{"compound": "3C-SiC", "space_group": "F-43m", "system": "Ca migration by the interstitial mechanism, path: the lowest for long-range travel, charge +2", "method": "HSE06", "remark": "a rival form or path lies close; not checked against measurements", "migration volume ΔVm = ∂Em/∂P [Å³]": 0.7, "strain derivative of the migration barrier for biaxial strain in the (001) plane (tensile positive), minimum over orientations [meV/%]": -14, "highest slope of migration energy vs. tensile biaxial strain in the (001) plane among hop orientations [meV/%]": -12, "lower limit over orientations of the slope of hopping barrier versus tensile strain, uniaxial loading along [110] [meV/%]": -122, "largest (most positive) strain coefficient of the migration energy among orientations, under uniaxial tension along [110] [meV/%]": 109}
{"compound": "cubic Nb", "space_group": "Im-3m", "system": "migration of the Mn_{Nb}–V_{Nb} pair, path: the lowest for long-range travel", "method": "PBEsol", "remark": "an unconfirmed saddle; this method missed its lab check", "migration volume ΔVm = ∂Em/∂P [Å³]": 4.2}
{"compound": "HfZrO4", "space_group": "Pc", "system": "Ga migration by the interstitial mechanism, an ordered alloy, path: the lowest for long-range travel along one line, charge +1", "method": "HSE06", "remark": "a rival form or path lies close; not checked against measurements", "migration volume ΔVm = ∂Em/∂P [Å³]": 10.7, "biaxial strain sensitivity of the activation energy for migration, (001) plane, tension positive [meV/%]": -249, "change in migration barrier per unit tensile strain, uniaxial stress along [100] [meV/%]": -84}
{"compound": "Cu", "space_group": "Fm-3m", "system": "C migration by the interstitial mechanism, path: the lowest for long-range travel", "method": "r2SCAN", "remark": "the same calculation in PBEsol missed its lab check", "migration volume ΔVm = ∂Em/∂P [Å³]": 1.7, "strain derivative of the migration barrier for biaxial strain in the (111) plane (tensile positive), minimum over orientations [meV/%]": -117, "highest slope of migration energy vs. tensile biaxial strain in the (111) plane among hop orientations [meV/%]": 72, "lower limit over orientations of the slope of hopping barrier versus tensile strain, uniaxial loading along [100] [meV/%]": -35, "largest (most positive) strain coefficient of the migration energy among orientations, under uniaxial tension along [100] [meV/%]": 61}
{"compound": "m-HfO2", "system": "migration of the Cu interstitial, path: the lowest for long-range travel, charge +2", "method": "HSE06", "remark": "a rival form or path lies close; not checked against measurements", "migration volume ΔVm = ∂Em/∂P [Å³]": 6.2}
{"compound": "C-type Y2O3", "system": "migration of the F_{O}–V_{O} pair, path: the lowest for long-range travel, charge +1", "method": "PBEsol", "remark": "a rival form or path lies close; not checked against measurements", "migration volume ΔVm = ∂Em/∂P [Å³]": -0.6, "strain derivative of the migration barrier for biaxial strain in the (001) plane (tensile positive), minimum over orientations [meV/%]": -98, "highest slope of migration energy vs. tensile biaxial strain in the (001) plane among hop orientations [meV/%]": 60, "lower limit over orientations of the slope of hopping barrier versus tensile strain, uniaxial loading along [110] [meV/%]": -66, "largest (most positive) strain coefficient of the migration energy among orientations, under uniaxial tension along [110] [meV/%]": 44}
{"compound": "C54-TiSi2", "system": "migration of the Au_{Ti}–V_{Ti} pair, path: the lowest for long-range travel along one line", "method": "RPBE", "remark": "a rival form or path lies close; not checked against measurements", "migration volume ΔVm = ∂Em/∂P [Å³]": 9.2, "biaxial strain sensitivity of the activation energy for migration, (001) plane, tension positive [meV/%]": -123, "change in migration barrier per unit tensile strain, uniaxial stress along [100] [meV/%]": -67}
{"compound": "diamond (C)", "system": "migration of the Au interstitial, path: the lowest for long-range travel, charge +1", "method": "r2SCAN", "remark": "this method missed its lab check", "migration volume ΔVm = ∂Em/∂P [Å³]": 0.7, "strain derivative of the migration barrier for biaxial strain in the (001) plane (tensile positive), minimum over orientations [meV/%]": -149, "highest slope of migration energy vs. tensile biaxial strain in the (001) plane among hop orientations [meV/%]": 154, "lower limit over orientations of the slope of hopping barrier versus tensile strain, uniaxial loading along [110] [meV/%]": -161, "largest (most positive) strain coefficient of the migration energy among orientations, under uniaxial tension along [110] [meV/%]": 313}